First-principles data

* NaCaCu2O4 [I4/mmm]: r²SCAN magnetization M 0.00 μB/atom